With r2SCAN shifted to the HSE06 gap, we obtain for PaLa₂NaO₆ in No. 146 a photon energy at which the direct absorption coefficient reaches 1 μm⁻¹ of 5.42 eV, a computed absorption onset energy minus bandgap of 0.05 eV, a photon energy at which the direct absorption coefficient reaches 10 μm⁻¹ of 6.13 eV, a linear absorption coefficient (direct transitions, 589 nm) of 0.00 per μm and an ideal solar cell efficiency η (thickness L = 0.5 μm, direct absorption) of 0.0 %.
Calculations on W₃ZrTl₂O₁₂ in No. 166 with r2SCAN shifted to the HSE06 gap yield a photon energy at which the direct absorption coefficient reaches 1 μm⁻¹ of 4.19 eV, a computed absorption onset energy minus bandgap of 0.19 eV, a photon energy at which the direct absorption coefficient reaches 10 μm⁻¹ of 4.56 eV, a linear absorption coefficient (direct transitions, 589 nm) of 0.00 per μm and an ideal solar cell efficiency η (thickness L = 0.5 μm, direct absorption) of 0.0 %.
Calculations on MnS₆Br₂ in No. 12 with r2SCAN+rVV10 shifted to the HSE06 gap yield a photon energy at which the direct absorption coefficient reaches 1 μm⁻¹ of 3.07 eV, a computed absorption onset energy minus bandgap of 0.25 eV, a photon energy at which the direct absorption coefficient reaches 10 μm⁻¹ of 3.23 eV, a linear absorption coefficient (direct transitions, 589 nm) of 0.00 per μm and an ideal solar cell efficiency η (thickness L = 0.5 μm, direct absorption) of 3.5 %.
Calculations on MnGe₃Cl₈ in No. 1 with r2SCAN+U+rVV10 shifted to the HSE06 gap yield a photon energy at which the direct absorption coefficient reaches 1 μm⁻¹ of 3.86 eV, a computed absorption onset energy minus bandgap of 0.00 eV, a photon energy at which the direct absorption coefficient reaches 10 μm⁻¹ of 4.01 eV, a linear absorption coefficient (direct transitions, 589 nm) of 0.00 per μm and an ideal solar cell efficiency η (thickness L = 0.5 μm, direct absorption) of 0.1 %.
Calculations on RbCdN₃O₆ in No. 146 with r2SCAN shifted to the HSE06 gap yield a photon energy at which the direct absorption coefficient reaches 1 μm⁻¹ of 4.23 eV, a computed absorption onset energy minus bandgap of 0.04 eV, a photon energy at which the direct absorption coefficient reaches 10 μm⁻¹ of 5.10 eV, a linear absorption coefficient (direct transitions, 589 nm) of 0.00 per μm and an ideal solar cell efficiency η (thickness L = 0.5 μm, direct absorption) of 0.0 %.
Calculations on MoTl₃O₃F₃ in No. 146 with r2SCAN shifted to the HSE06 gap yield a photon energy at which the direct absorption coefficient reaches 1 μm⁻¹ of 4.20 eV, a computed absorption onset energy minus bandgap of 0.12 eV, a photon energy at which the direct absorption coefficient reaches 10 μm⁻¹ of 4.27 eV, a linear absorption coefficient (direct transitions, 589 nm) of 0.00 per μm and an ideal solar cell efficiency η (thickness L = 0.5 μm, direct absorption) of 0.0 %.
Calculations on SnScCsI₆ in No. 149 with r2SCAN+rVV10 shifted to the HSE06 gap yield a photon energy at which the direct absorption coefficient reaches 1 μm⁻¹ of 3.00 eV, a computed absorption onset energy minus bandgap of 0.01 eV, a photon energy at which the direct absorption coefficient reaches 10 μm⁻¹ of 3.00 eV, a linear absorption coefficient (direct transitions, 589 nm) of 0.00 per μm and an ideal solar cell efficiency η (thickness L = 0.5 μm, direct absorption) of 2.9 %.
With r2SCAN+rVV10 shifted to the HSE06 gap, we obtain for SbXe2F9 in Cc a photon energy at which the direct absorption coefficient reaches 1 μm⁻¹ of 4.11 eV, a computed absorption onset energy minus bandgap of 0.17 eV, a photon energy at which the direct absorption coefficient reaches 10 μm⁻¹ of 4.39 eV, a linear absorption coefficient (direct transitions, 589 nm) of 0.00 per μm and an ideal solar cell efficiency η (thickness L = 0.5 μm, direct absorption) of 0.0 %.